Simulation summary

Calculations on RbLiSeO4 (space group F-43m, #216) (on the lattice of CsLiSeO4) with HSE yield a calculated Eg of 5.86 eV.
Calculations on Ti6RhNi (space group Pm-3) with r²SCAN yield a calculated Eg of 0.00 eV.
Calculations on Be2Sn2P3Sb (space group C2, #5) with HISS+SOC yield a calculated Eg of 1.23 eV.
With HSE, we obtain for KS (space group P-6m2) a calculated Eg of 2.51 eV.
With optB88-vdW, we obtain for InGaAl3P5 (space group R3m, #160) a calculated Eg of 1.23 eV.
Measurements on ZnSe (zincblende, F-43m) find a band gap of 2.67 eV. Calculations on ZnSe (space group R3m) with HISS+SOC yield a calculated Eg of 2.75 eV.
With HSE, we obtain for GeP2 (space group Pa-3, #205) (at 16 GPa) a calculated Eg of 0.00 eV.
With HSEsol, we obtain for Mg2HgZn3O6 (space group P3m1, #156) a calculated Eg of 1.17 eV.
With PBEsol+D3(BJ), we obtain for Cu2InGaS4 (space group I-42m) a calculated Eg of 0.32 eV.
With GGA-PBEsol, we obtain for Nb4Pt (space group C2/m, #12) a calculated Eg of 0.00 eV.
With DFT-LDA, we obtain for Pb4Cd2Se5S (space group C2/m) a calculated Eg of 0.22 eV.
With DFT-LDA, we obtain for HfV2WO10 (space group P4, #75) a calculated Eg of 1.12 eV.